polar orthorhombic (Pca21) Hf0.5Zr0.5O2 with Y on 12.5% of the cation sites and compensating vacancies on 3.12% of the O sites, clamped to the polar phase's (111) plane at +2% biaxial strain, in its own lowest orientation, one quasi-random Hf14Zr14Y4O62 cell
functional: r2SCAN+rVV10
remark: the best-oriented polar phase is strongly distorted
mean Bader charge of Y: 2.25 e
mean Bader charge of Hf: 2.73 e
mean Bader charge of Zr: 2.68 e
mean Bader charge of O: -1.37 e

polar Pca2₁ HfO2 containing Y on 12.5% of cation sites together with compensating O-site vacancies on 3.12% of O sites, lattice-matched to the polar phase's (001) plane under -2% biaxial strain, own minimum-energy orientation, cation disorder from a single Hf28Y4O62 SQS
functional: r2SCAN+rVV10
mean Bader charge of Y: 2.25 e
mean Bader charge of Hf: 2.72 e
mean Bader charge of O: -1.37 e